Calculated properties

We ran DFT-LDA on Cs2TeSe2 (space group Cmc21) (+1.6% uniaxial strain along [010], other dimensions held) and found that its reciprocal of the direction-averaged inverse hole effective mass is 1.282 m₀.
We ran GGA-PBE on Cs3RbPt2Cl12 (space group P-4m2, no. 115) (+6.75% shear strain between [001] and [100]) (remark: doubtful) and found that its reciprocal of the direction-averaged inverse hole effective mass is 3.654 m₀.
We ran GGA-PBEsol on a sheet of Hf3ZrSe8 and found that its reciprocal of the direction-averaged inverse hole effective mass is 0.176 m₀.
When InAlO3 (space group R3m, no. 160) (-1% biaxial strain in the (11-20) plane) is calculated with r2SCAN+rVV10 (remark: doubtful), the reciprocal of the direction-averaged inverse hole effective mass is 1.494 m₀.
When YScIn2N4 (space group Cm) (+3% shear strain between [001] and [010]) is calculated with r²SCAN (remark: doubtful), the reciprocal of the direction-averaged inverse hole effective mass is 0.575 m₀.
We ran RPBE on Ag3LiZn2S4 (space group Imm2, no. 44) (at 5 GPa) (remark: doubtful: the gap is so narrow that the bands may be inverted) and found that its reciprocal of the direction-averaged inverse hole effective mass is 0.498 m₀.
When KCO2 (space group Pbam) (+1.5% shear strain between [010] and [001]) is calculated with GGA-PBEsol (remark: doubtful), the reciprocal of the direction-averaged inverse hole effective mass is 2.952 m₀.
When TiBr4 (space group C2/c) (+2.4% biaxial strain in the (001) plane) is calculated with GGA-PBE (remark: doubtful), the reciprocal of the direction-averaged inverse hole effective mass is 1.047 m₀.
We ran r²SCAN on K2Sb4S7 (space group C2/c) (remark: doubtful) and found that its reciprocal of the direction-averaged inverse hole effective mass is 2.071 m₀.
When YCl3 (space group P63/m) (at 1 GPa) is calculated with vdW-DF-C09 (remark: doubtful), the reciprocal of the direction-averaged inverse hole effective mass is 2.148 m₀.
We ran GGA-PBEsol on GaAlPAs (space group P3m1, no. 156) (+0.5% biaxial strain in the (0001) plane) and found that its reciprocal of the direction-averaged inverse hole effective mass is 0.204 m₀, its strain energy Es is 0.548 meV per atom and its average in-plane normal stress (+ tensile, − compressive) is 0.884 GPa.
When B2CS (space group R3m, no. 160) is calculated with r²SCAN, the reciprocal of the direction-averaged inverse hole effective mass is 0.388 m₀.
When titania (space group P4_2/nmc, no. 137) (at 8 GPa) is calculated with rSCAN (remark: doubtful), the reciprocal of the direction-averaged inverse hole effective mass is 1.131 m₀. As measured, TiO2 (anatase, I41/amd) at ambient pressure has a hole mass of 0.8 m_e.
We ran GGA-PBE on TaNbN2 (space group C2, no. 5) (-2.4% uniaxial strain along [100]) and found that its reciprocal of the direction-averaged inverse hole effective mass is 0.786 m₀, its strain energy Es is 12.77 meV per atom and its σ (uniaxial, tension positive) is -15.55 GPa.
We ran GGA-PBE on Ga2AlP3 (space group C222, no. 21) (-3% biaxial strain in the (010) plane) and found that its reciprocal of the direction-averaged inverse hole effective mass is 0.291 m₀, its strain energy Es is 16.90 meV per atom and its average in-plane normal stress (+ tensile, − compressive) is -4.369 GPa.
When Y5InN6 (space group P2/m, no. 10) is calculated with GGA-PBEsol, the reciprocal of the direction-averaged inverse hole effective mass is 0.391 m₀.
We ran GGA-PBE on Pb2HfTiO6 (space group Pmm2, no. 25) (+2.4% biaxial strain in the (100) plane) (remark: doubtful) and found that its reciprocal of the direction-averaged inverse hole effective mass is 0.594 m₀.
When Ba2ZrPbO6 (space group Fm-3m) (-1.5% biaxial strain in the (111) plane) is calculated with r2SCAN+rVV10 (remark: doubtful), the reciprocal of the direction-averaged inverse hole effective mass is 1.277 m₀.
We ran mBJ on K2SiO3 (space group C2/c) (on the lattice of K2CO3) (remark: doubtful) and found that its reciprocal of the direction-averaged inverse hole effective mass is 3.810 m₀.
When ZrSiC2 (space group P6_3mc, no. 186) is calculated with LDA (VWN), the reciprocal of the direction-averaged inverse hole effective mass is 0.723 m₀.
When Cd4SeTe3 (space group P3m1) (-1% biaxial strain in the (0001) plane) is calculated with GGA-PBEsol (remark: doubtful: the gap is so narrow that the bands may be inverted), the reciprocal of the direction-averaged inverse hole effective mass is 0.125 m₀.
We ran DFT-LDA on Sc2YAlO6 (space group R3, no. 146) (remark: doubtful) and found that its reciprocal of the direction-averaged inverse hole effective mass is 2.248 m₀.
We ran GGA-PBEsol on thortveitite-type YDS (+3% biaxial strain in the (001) plane, other dimensions held) (remark: doubtful) and found that its reciprocal of the direction-averaged inverse hole effective mass is 2.107 m₀.
When InGa3S4 (space group P3m1, no. 156) is calculated with r2SCAN+D3(BJ), the reciprocal of the direction-averaged inverse hole effective mass is 0.407 m₀.